First-principles data

Ti₂WHf₃ (space group #123) | MACE-MPA-0 (machine-learned potential) | bulk modulus: 101 GPa
MgSc₂HfO₆ (space group #148) | SevenNet-l3i5 (machine-learned potential) | bulk modulus: 118 GPa
ZrAgGa (space group #189) | r2SCAN meta-GGA | bulk modulus: 121 GPa
In₄NP₂Sb (space group #25) | PET-MAD-S 1.6 (machine-learned potential) | bulk modulus: 70 GPa